Relaxed structures from a DFT study of Ni on In's site at the In core of the 90° Shockley partial in InP (F-43m)

They can include metastable forms and reference structures, such as a clean host or a free molecule. Learned potentials proposed many of the starting structures, and made any amorphous part.

The defect in the dipole's cell (In287NiP288, charge +1), relaxed in r2SCAN:
576
Lattice="20.4103 -20.5032 0.021 22.9027 20.5032 -0.0398 0 0 16.707" pbc="T T T"
In 23.648 -16.648 0.022
P 16.282 -14.102 0.015
P 23.519 -14.091 0.01
In 18.701 -13.244 0.016
In 25.89 -13.17 0.008
P 11.416 -10.68 0.032
P 18.676 -10.684 0.01
In 21.088 -9.822 0.009
P 21.138 -7.262 0.004
P 28.304 -7.238 0.003
In 23.544 -6.388 0.003
In 30.708 -6.416 0.027
In 9.033 -6.29 0.03
P 30.788 -3.85 0.012
P 37.714 -3.926 0.005
P 23.69 -3.828 -0.004
P 9.05 -3.699 0.04
In 4.035 -2.972 0.023
In 26.095 -2.947 -0.008
P 3.69 -0.419 0.043
P 11.807 -0.4 0.036
P 36.884 2.93 -0.002
P 14.803 2.969 0.011
P 22.021 2.988 -0.012
P 7.916 3.103 0.029
In 17.221 3.806 0.007
In 39.302 3.843 -0.022
In 24.447 3.872 -0.012
P 17.368 6.366 0.01
P 24.58 6.43 -0.003
P 31.872 6.357 0.045
In 19.768 7.242 0.001
In 34.3 7.24 0.001
In 12.667 7.285 0.004
In 27.006 7.284 0.004
P 12.659 9.82 -0.001
P 19.824 9.803 0.008
P 27.068 9.852 0
In 15.054 10.64 0.041
In 22.223 10.684 -0.004
In 29.491 10.723 0.014
P 22.204 13.248 -0.01
P 29.51 13.303 -0.003
In 17.408 14.029 0.002
In 24.613 14.113 -0.013
P 24.515 16.676 -0.03
In 19.663 17.493 -0.026
In 14.378 0.432 0.066
In 31.853 3.778 0.117
In 10.248 4.066 0.08
P 15.021 13.186 0.094
In 33.195 -3.082 0.295
In 8.898 0.755 0.519
P 33.943 -0.611 0.909
P 36.019 -0.628 1.747
Ni 11.226 0.721 1.73
P 12.807 -3.823 2.037
P 30.039 -0.488 2.009
In 40.898 0.444 2.03
In 25.344 0.453 1.992
P 22.911 20.064 2.017
P 17.642 -17.514 2.092
In 20.053 -16.652 2.097
P 19.919 -14.099 2.098
P 27.069 -13.991 2.097
In 15.029 -13.281 2.105
In 22.321 -13.236 2.099
P 15.038 -10.704 2.102
P 22.287 -10.68 2.093
P 29.441 -10.617 2.094
In 31.862 -9.875 2.099
In 10.21 -9.775 2.122
In 17.463 -9.835 2.1
In 24.681 -9.803 2.096
P 17.519 -7.267 2.099
P 31.852 -7.34 2.098
P 10.244 -7.188 2.119
P 24.72 -7.25 2.09
In 12.699 -6.375 2.076
In 19.943 -6.407 2.093
In 27.119 -6.402 2.089
P 5.303 -3.789 2.114
P 20.09 -3.846 2.092
P 27.225 -3.845 2.078
In 36.529 -3.141 2.107
In 15.271 -2.988 2.068
In 22.512 -2.966 2.079
In 29.624 -3.03 2.097
In 7.74 -2.879 2.147
P 15.676 -0.455 2.071
P 22.894 -0.421 2.052
In 18.099 0.41 2.063
In 4.894 0.471 2.131
P 11.238 2.894 2.072
P 4.4 2.998 2.094
P 18.423 2.958 2.077
P 25.672 2.999 2.061
In 35.544 3.711 2.085
In 13.604 3.812 2.105
In 20.829 3.842 2.073
In 28.134 3.827 2.074
In 6.735 3.978 2.093
P 35.504 6.307 2.075
P 13.782 6.377 2.09
P 20.968 6.399 2.085
P 28.223 6.395 2.084
In 16.182 7.214 2.098
In 30.661 7.237 2.135
In 23.373 7.279 2.084
In 9.046 7.356 2.069
P 16.229 9.77 2.118
P 23.433 9.84 2.085
P 30.7 9.82 2.101
In 18.621 10.642 2.096
In 25.847 10.707 2.085
P 18.596 13.201 2.097
P 25.842 13.272 2.077
In 20.983 14.081 2.079
In 28.263 14.147 2.085
P 20.869 16.641 2.06
In 23.259 17.512 2.051
In 34.236 -6.53 2.228
P 7.356 -0.338 2.26
P 33.025 2.884 2.255
P 34.178 -3.993 2.417
In 32.348 0.417 2.651
P 12.063 -0.274 3.621
P 39.6 -0.44 4.048
In 28.81 0.432 4.042
In 37.111 0.423 3.995
In 11.639 -2.762 4.079
P 3.591 -0.435 4.145
P 26.415 -0.426 4.13
In 1.175 0.433 4.143
P 14.864 2.949 4.138
In 39.298 3.829 4.134
In 10.221 3.984 4.123
P 10.225 6.522 4.146
P 24.473 16.654 4.144
In 19.66 17.521 4.135
P 21.23 -17.524 4.191
In 23.619 -16.65 4.2
P 16.279 -14.115 4.187
P 23.501 -14.097 4.193
In 18.698 -13.254 4.185
In 25.882 -13.209 4.202
P 11.419 -10.694 4.2
P 18.679 -10.694 4.182
P 25.846 -10.663 4.191
In 13.841 -9.805 4.193
In 21.09 -9.829 4.182
In 28.239 -9.83 4.187
P 21.141 -7.27 4.177
P 28.248 -7.295 4.183
P 13.883 -7.23 4.189
In 30.666 -6.577 4.193
In 16.32 -6.382 4.188
In 23.543 -6.392 4.176
In 9.042 -6.238 4.205
P 30.647 -4.055 4.17
P 37.723 -3.905 4.207
P 16.438 -3.817 4.199
P 23.68 -3.836 4.167
P 9.091 -3.635 4.219
In 3.978 -2.982 4.179
In 18.891 -2.978 4.178
In 26.085 -2.974 4.164
P 19.244 -0.432 4.184
In 14.457 0.4 4.152
In 21.696 0.436 4.152
P 22.029 2.984 4.154
P 29.334 2.952 4.186
P 36.856 2.964 4.153
P 7.835 3.127 4.183
In 17.249 3.821 4.162
In 24.456 3.855 4.15
P 31.866 6.347 4.247
P 17.376 6.378 4.182
P 24.586 6.417 4.164
In 19.773 7.244 4.174
In 34.302 7.223 4.17
In 12.634 7.286 4.166
In 27.011 7.278 4.168
P 12.64 9.827 4.176
P 19.821 9.8 4.18
P 27.072 9.847 4.169
In 15.05 10.611 4.211
In 22.218 10.676 4.173
In 29.497 10.727 4.181
P 22.189 13.236 4.167
P 29.521 13.309 4.167
In 17.405 14.041 4.189
In 24.593 14.096 4.16
In 31.836 3.768 4.338
P 15.037 13.152 4.267
In 32.934 -3.115 4.495
In 8.325 0.609 4.459
P 32.251 -0.627 5.133
In 10.832 0.612 5.65
P 30.168 -0.62 5.951
P 36.147 -0.501 6.144
In 40.84 0.424 6.149
P 12.724 -3.699 6.249
In 29.588 -3.115 6.244
P 22.879 -0.421 6.245
In 25.301 0.467 6.239
P 18.436 2.967 6.247
P 11.395 3.064 6.185
In 20.845 3.836 6.245
In 13.781 3.871 6.231
In 28.096 3.854 6.245
P 13.818 6.424 6.243
In 9.04 7.32 6.238
P 25.806 13.235 6.249
In 28.221 14.09 6.244
P 20.854 16.652 6.23
In 23.245 17.517 6.229
P 22.877 20.068 6.186
P 17.604 -17.529 6.269
In 20.017 -16.665 6.275
P 19.902 -14.11 6.278
P 27.063 -14.039 6.298
In 15.074 -13.243 6.282
In 22.304 -13.244 6.28
P 15.059 -10.678 6.276
P 22.277 -10.687 6.276
P 29.441 -10.643 6.274
In 31.854 -9.867 6.289
In 10.216 -9.782 6.286
In 17.482 -9.826 6.271
In 24.669 -9.808 6.277
P 17.536 -7.266 6.262
P 24.707 -7.257 6.271
P 31.852 -7.327 6.302
P 10.238 -7.195 6.283
In 19.955 -6.404 6.264
In 27.108 -6.427 6.276
In 12.668 -6.29 6.26
P 5.211 -3.86 6.266
P 27.191 -3.875 6.266
P 20.101 -3.847 6.255
In 36.526 -3.051 6.281
In 22.519 -2.967 6.256
In 7.619 -2.941 6.263
In 15.223 -2.923 6.295
P 6.948 -0.464 6.346
P 15.545 -0.377 6.345
In 4.603 0.432 6.304
In 18.018 0.427 6.274
P 4.358 2.986 6.281
P 25.647 3.009 6.251
In 35.64 3.834 6.286
In 6.717 3.917 6.275
P 20.972 6.396 6.258
P 28.211 6.413 6.265
P 35.554 6.393 6.261
In 16.213 7.249 6.273
In 23.378 7.263 6.253
In 30.647 7.258 6.311
P 16.239 9.797 6.301
P 23.424 9.823 6.259
P 30.696 9.831 6.275
In 18.633 10.648 6.269
In 25.836 10.675 6.257
P 18.603 13.2 6.27
In 20.983 14.092 6.252
In 34.247 -6.525 6.37
P 33.214 2.937 6.437
P 34.205 -3.98 6.488
In 33.858 0.463 6.825
P 10.55 -0.453 8.008
In 29.102 0.444 8.192
In 37.387 0.395 8.184
P 13.888 -7.225 8.33
In 16.332 -6.404 8.348
P 16.475 -3.848 8.333
P 23.692 -3.822 8.346
In 18.915 -2.985 8.344
In 11.282 -2.915 8.259
In 26.096 -2.942 8.345
P 39.787 -0.452 8.301
P 19.269 -0.441 8.329
P 26.605 -0.412 8.254
In 8.188 0.434 8.343
In 21.691 0.443 8.324
P 7.923 2.997 8.325
P 22.023 2.989 8.344
P 29.367 2.984 8.314
P 14.972 3.1 8.335
In 39.3 3.835 8.338
In 10.266 3.947 8.26
In 17.348 3.898 8.344
In 24.447 3.864 8.342
P 10.238 6.483 8.311
In 12.647 7.271 8.325
P 12.647 9.809 8.345
In 22.231 10.69 8.348
P 22.187 13.247 8.344
P 29.444 13.236 8.343
In 24.592 14.095 8.337
P 24.465 16.652 8.323
In 19.665 17.493 8.332
P 21.209 -17.526 8.372
In 23.595 -16.646 8.376
P 16.284 -14.112 8.372
P 23.502 -14.091 8.373
In 18.702 -13.251 8.371
In 25.88 -13.183 8.368
P 11.416 -10.68 8.381
P 18.68 -10.691 8.362
P 25.869 -10.636 8.366
In 13.839 -9.801 8.358
In 21.089 -9.824 8.363
In 28.272 -9.797 8.363
P 21.142 -7.263 8.356
P 28.305 -7.245 8.364
In 8.958 -6.391 8.37
In 23.545 -6.383 8.357
In 30.71 -6.422 8.38
P 30.792 -3.855 8.366
P 37.715 -3.926 8.36
P 8.868 -3.833 8.361
In 3.975 -3.002 8.36
P 3.509 -0.465 8.415
In 1.094 0.424 8.367
P 36.882 2.925 8.356
P 17.421 6.44 8.36
P 24.573 6.419 8.35
P 31.871 6.356 8.397
In 34.3 7.239 8.352
In 19.813 7.28 8.35
In 26.998 7.261 8.357
P 19.835 9.831 8.361
P 27.045 9.822 8.353
In 15.044 10.636 8.388
In 29.467 10.672 8.366
P 15.017 13.184 8.446
In 17.406 14.029 8.356
In 14.513 0.587 8.512
In 31.852 3.777 8.469
In 33.199 -3.086 8.648
P 33.947 -0.613 9.263
In 12.005 0.655 9.741
P 36.021 -0.632 10.106
P 12.743 -3.71 10.298
In 25.35 0.457 10.342
P 11.415 3.081 10.339
P 27.077 -14.052 10.44
P 15.039 -10.707 10.442
P 29.445 -10.667 10.445
In 31.857 -9.889 10.448
In 17.465 -9.841 10.448
P 17.526 -7.276 10.439
P 24.72 -7.247 10.443
In 19.946 -6.408 10.441
In 27.118 -6.398 10.442
In 12.675 -6.303 10.394
P 20.101 -3.847 10.433
P 27.225 -3.842 10.431
In 15.271 -2.962 10.403
In 22.519 -2.96 10.429
In 29.626 -3.03 10.448
P 30.037 -0.488 10.359
P 22.902 -0.415 10.399
In 40.896 0.439 10.426
P 4.39 2.978 10.432
P 18.452 2.976 10.444
P 25.671 3.002 10.421
In 35.542 3.71 10.44
In 20.853 3.85 10.442
In 28.134 3.827 10.431
In 6.741 3.91 10.367
In 13.78 3.97 10.391
P 35.502 6.307 10.429
P 20.979 6.406 10.443
P 28.223 6.394 10.442
P 13.828 6.496 10.437
In 9.058 7.297 10.4
In 16.237 7.274 10.448
In 23.381 7.277 10.442
P 23.428 9.836 10.441
In 25.84 10.69 10.44
P 25.814 13.252 10.431
In 20.989 14.09 10.44
In 28.231 14.105 10.434
P 20.87 16.648 10.424
In 23.261 17.514 10.421
P 17.637 -17.519 10.459
In 20.045 -16.655 10.471
P 19.914 -14.103 10.461
In 15.027 -13.284 10.455
In 22.314 -13.237 10.462
P 22.285 -10.681 10.451
In 10.214 -9.78 10.475
In 24.677 -9.8 10.45
P 31.85 -7.352 10.453
P 10.239 -7.192 10.458
P 5.228 -3.835 10.467
In 36.529 -3.145 10.464
In 7.662 -3.003 10.49
P 7.187 -0.451 10.514
P 15.801 -0.454 10.47
In 4.724 0.43 10.461
In 18.194 0.422 10.465
In 30.662 7.233 10.492
P 16.246 9.817 10.473
P 30.7 9.815 10.457
In 18.639 10.668 10.453
P 18.601 13.22 10.455
P 22.912 20.066 10.46
In 34.234 -6.537 10.583
P 33.023 2.885 10.609
P 34.177 -3.999 10.772
In 32.347 0.416 11.002
P 11.993 -0.345 12.214
In 11.61 -2.894 12.449
P 39.591 -0.442 12.429
In 28.811 0.433 12.394
In 37.104 0.424 12.356
P 16.276 -14.115 12.54
P 23.511 -14.105 12.548
In 18.695 -13.253 12.543
In 25.89 -13.221 12.534
P 18.677 -10.694 12.535
P 25.851 -10.675 12.534
In 13.838 -9.803 12.522
In 21.086 -9.828 12.536
In 28.244 -9.84 12.526
P 21.139 -7.269 12.528
P 28.248 -7.303 12.531
P 13.88 -7.224 12.487
In 30.665 -6.581 12.546
In 16.326 -6.401 12.525
In 23.54 -6.389 12.528
P 30.645 -4.059 12.523
P 16.458 -3.841 12.508
P 23.681 -3.833 12.519
In 18.91 -2.985 12.518
In 26.085 -2.97 12.517
P 26.417 -0.423 12.483
In 14.538 0.41 12.491
In 21.751 0.44 12.524
P 14.84 2.975 12.491
P 22.035 2.991 12.53
P 29.334 2.952 12.542
P 36.854 2.965 12.51
P 7.897 3.143 12.506
In 17.251 3.822 12.521
In 39.296 3.83 12.495
In 10.313 3.926 12.451
In 24.461 3.861 12.516
P 17.381 6.382 12.537
P 24.588 6.423 12.526
P 10.243 6.468 12.49
In 19.781 7.248 12.53
In 34.301 7.224 12.525
In 12.64 7.295 12.528
In 27.012 7.281 12.527
P 12.637 9.832 12.536
P 19.828 9.806 12.536
P 27.071 9.851 12.526
In 22.226 10.684 12.531
In 29.496 10.724 12.537
P 22.201 13.245 12.526
P 29.514 13.308 12.519
In 17.405 14.042 12.55
In 24.607 14.107 12.524
P 24.499 16.669 12.512
In 19.661 17.522 12.5
P 21.259 -17.526 12.554
In 23.651 -16.658 12.56
P 11.417 -10.692 12.557
In 9.039 -6.278 12.553
P 37.723 -3.905 12.566
P 9.074 -3.669 12.552
In 4.008 -2.973 12.568
P 3.713 -0.412 12.642
P 19.32 -0.445 12.567
In 1.25 0.435 12.567
In 7.928 0.651 12.622
P 31.866 6.348 12.605
In 15.05 10.613 12.572
P 15.035 13.153 12.625
In 31.835 3.769 12.693
In 32.932 -3.118 12.849
P 32.247 -0.629 13.484
P 30.165 -0.622 14.304
P 36.132 -0.503 14.497
In 40.859 0.433 14.512
In 11.404 0.611 14.468
P 17.621 -17.521 14.624
In 20.04 -16.662 14.633
P 19.907 -14.106 14.633
P 27.087 -14.018 14.632
In 15.071 -13.238 14.63
In 22.31 -13.243 14.633
P 15.054 -10.674 14.614
P 22.277 -10.686 14.626
P 29.448 -10.639 14.614
In 10.216 -9.78 14.647
In 17.479 -9.828 14.623
In 24.67 -9.81 14.619
P 17.533 -7.269 14.611
P 24.705 -7.258 14.618
P 10.246 -7.19 14.64
In 12.696 -6.363 14.596
In 19.953 -6.409 14.617
In 27.106 -6.429 14.622
P 20.103 -3.853 14.606
P 27.188 -3.877 14.617
P 5.328 -3.771 14.639
P 12.791 -3.791 14.555
In 29.585 -3.116 14.596
In 36.521 -3.05 14.636
In 15.269 -2.98 14.606
In 22.522 -2.971 14.611
P 22.906 -0.428 14.618
In 18.057 0.415 14.621
In 25.32 0.468 14.603
P 4.439 2.983 14.627
P 18.401 2.961 14.62
P 25.655 3.011 14.612
P 11.319 3.124 14.627
In 20.822 3.838 14.612
In 35.636 3.836 14.64
In 13.752 3.877 14.599
In 28.101 3.858 14.603
P 13.807 6.423 14.61
P 20.967 6.398 14.619
P 28.214 6.419 14.623
P 35.552 6.395 14.615
In 16.212 7.239 14.629
In 9.064 7.326 14.575
In 23.377 7.276 14.613
P 23.439 9.84 14.617
P 30.697 9.84 14.633
In 18.633 10.644 14.625
In 25.855 10.708 14.615
P 18.609 13.197 14.626
P 25.854 13.278 14.608
In 20.99 14.093 14.61
In 28.277 14.155 14.611
P 20.869 16.655 14.588
In 23.263 17.521 14.594
P 22.903 20.072 14.566
In 31.859 -9.861 14.652
P 31.852 -7.322 14.658
In 34.246 -6.523 14.727
In 7.767 -2.864 14.659
P 15.584 -0.429 14.657
In 4.971 0.458 14.736
In 6.774 3.952 14.652
In 30.649 7.265 14.669
P 16.239 9.788 14.659
P 34.201 -3.979 14.844
P 33.212 2.938 14.791
P 7.586 -0.284 14.919
In 33.847 0.464 15.179
In 29.107 0.442 16.549
In 37.377 0.4 16.527
P 39.771 -0.455 16.636
P 26.613 -0.418 16.617
P 21.256 -17.519 16.715
P 25.871 -10.625 16.708
In 13.847 -9.822 16.712
In 28.274 -9.79 16.705
P 13.898 -7.255 16.688
In 16.335 -6.413 16.703
P 16.478 -3.856 16.689
In 11.568 -2.954 16.664
In 18.917 -2.997 16.697
P 19.272 -0.453 16.686
In 1.218 0.438 16.689
In 21.693 0.44 16.682
P 29.37 2.982 16.668
P 10.245 6.576 16.68
